Calculations on hydrolytic cleavage of the indium–oxygen bond of the In₂O₃ model compound In(OH)F(H₂O)-OIn(OH)₂(H₂O) by H₃O⁺ in aqueous acid (hydrolysis in 1 M etchant with 3 extra explicit solvent waters) with PBE0-D3(BJ)/SMD//B3LYP-D4 (remark: this method missed its lab check; the metal has fewer neighbors than in many solids, so may react far more easily than its film; the metal may hold too few waters; ωB97M-V's barriers on metals are below measured ones; forms with a further bridge, which can be much lower, were left out) yield an activation free energy at 25 °C (largest rise from the reactants or any earlier minimum) of 34.7 kJ/mol and a common logarithm of the transition-state theory (TST) rate per bond per second in 1 molar etchant at 25 °C of 6.7. With r²SCAN-D4/SMD//B3LYP-D4, we obtain for the aqueous cleavage of the Si-O bond of Si(OSi(OH)3)2(OH)-OSi(OH)3 (a cluster model of SiO2) by H3PO4 (3 further explicit waters, etchant at 1 mol/L, associative path) (remark: this method missed its lab check) an activation free energy at 25 °C (largest rise from the reactants or any earlier minimum) of 69.1 kJ/mol and a common logarithm of the transition-state theory (TST) rate per bond per second in 1 molar etchant at 25 °C of 0.7. With ωB97M-V/SMD//B3LYP-D4, we obtain for water-induced Si–Si bond scission in the SiH(SiH₃)₂-SiH₃ cluster model of silicon in aqueous solution (extra explicit H2O: 4, medium: pure water, path: associative, not the lowest found) (remark: this method missed its lab check) an activation free energy at 25 °C (largest rise from the reactants or any earlier minimum) of 149.2 kJ/mol. With LC-ωPBE-D3(BJ)/SMD//B3LYP-D4, we obtain for aqueous-phase silicon–nitrogen bond hydrolysis assisted by NH₃ in silicon nitride modeled as the Si(NH₂)₂F-N(SiH₃)₂ cluster (3 additional explicit water molecules, 1 M etchant, associative pathway, not the lowest path found) (remark: this method missed its lab check; ωB97M-V's Si-N barriers are far below those from measured etch rates) an activation free energy at 25 °C (largest rise from the reactants or any earlier minimum) of 80.8 kJ/mol. Calculations on the aqueous cleavage of the Si-O bond of Si(OH)3-OSi(OH)2F (a cluster model of SiO2) by F⁻ (3 further explicit waters, etchant at 1 mol/L, associative path) with ωB97M-V/SMD//B3LYP-D4 (remark: this method missed its lab check) yield an activation free energy at 25 °C (largest rise from the reactants or any earlier minimum) of 46.3 kJ/mol, a common logarithm of the transition-state theory (TST) rate per bond per second in 1 molar etchant at 25 °C of 4.7 and a log_10 of the second-order transition-state theory rate constant per bond in M⁻¹ s⁻¹ (25 °C, dilute limit) of 5.7. With PBE0-D3(BJ)/SMD//B3LYP-D4, we obtain for the aqueous reaction of water with the AlP model cluster Al(OH)₂(H₂O)-PH₂ that breaks the Al–P bond (3 further explicit waters, in pure water, an alternative to the lowest path found, hydrolysis) (remark: this method missed its lab check; the metal has fewer neighbors than in many solids, so may react far more easily than its film; the metal may hold too few waters; ωB97M-V's barriers on metals are below measured ones) an activation free energy at 25 °C (largest rise from the reactants or any earlier minimum) of 39.0 kJ/mol. Calculations on the oxidative attack of HO₂⁻ on the Si–Si bond of the Si(SiH₃)F₂–SiH₃ cluster model of Si in water (microsolvated by 6 additional H2O, c(etchant) = 1 mol/L, oxidation in multiple steps) with ωB97M-V/C-PCM//B3LYP-D4 (remark: this method missed its lab check; another of the molecules may react from a side branch more easily) yield an activation free energy at 25 °C (largest rise from the reactants or any earlier minimum) of 31.6 kJ/mol and a common logarithm of the transition-state theory (TST) rate per bond per second in 1 molar etchant at 25 °C of 7.3. With PBE0-D3(BJ)/SMD//B3LYP-D4, we obtain for the aqueous cleavage of the Si-H bond of Si(CH3)3-H (a cluster model of hydrogen-rich SiC or SiCO) by F⁻ (3 additional explicit water molecules, 1 M etchant, associative pathway, not the lowest path found) (remark: this method missed its lab check) an activation free energy at 25 °C (largest rise from the reactants or any earlier minimum) of 112.7 kJ/mol. Calculations on aqueous H₂O₂/NH₃ oxidation of the corner Si(OH)-Si bond on an H-terminated Si10 cage representing Si(111) (3 additional explicit water molecules, 1 M preassociated etchant, stepwise oxidation) with LC-ωPBE-D3(BJ)/SMD//B3LYP-D4 (remark: this method missed its lab check; rough, as its top isn't a saddle) yield an activation free energy at 25 °C (largest rise from the reactants or any earlier minimum) of 80.9 kJ/mol and a lg(k/s⁻¹) per bond from Eyring theory at 25 °C and c(preassociated etchant) = 1 mol/L of -1.4. Calculations on H₃O⁺-assisted cleavage of the Si–O bond by HF in water for the SiH₂(GeH₃)-OH cluster model of SiGe (reactants plus 3 explicit H2O, preformed etchant complex conc. 1 M, associative mechanism) with LC-ωPBE-D3(BJ)/SMD//B3LYP-D4 (remark: this method missed its lab check) yield an activation free energy at 25 °C (largest rise from the reactants or any earlier minimum) of 45.5 kJ/mol and a lg(k/s⁻¹) per bond from Eyring theory at 25 °C and c(preassociated etchant) = 1 mol/L of 4.8. With LC-ωPBE-D3(BJ)/SMD//B3LYP-D4, we obtain for the aqueous cleavage of the Si-O bond of Si(OH)3-OC2H5 (a cluster model of deposited SiO2) by water (model with 3 extra explicit waters, reacting associatively in pure water) (remark: this method missed its lab check) an activation free energy at 25 °C (largest rise from the reactants or any earlier minimum) of 93.7 kJ/mol and a log10 of the per-bond transition state theory rate in s⁻¹ at 25 °C in pure H2O of -3.6. With ωB97M-V/C-PCM//B3LYP-D4, we obtain for Si-O hydrolysis of SiF₃-OHf(OH)₃ (Hf silicate cluster) aided by H₃PO₄(aq) (with 3 extra explicit water molecules and 1 M etchant, via an associative route) (remark: this method missed its lab check; the metal has fewer neighbors than in many solids, so may react far more easily than its film; the metal may hold too few waters; forms with a further bridge, which can be much lower, were left out) a largest free energy barrier at 25 °C measured from the reactants or any preceding on- or off-pathway minimum of 59.8 kJ/mol and a common logarithm of the transition-state theory (TST) rate per bond per second in 1 molar etchant at 25 °C of 2.3.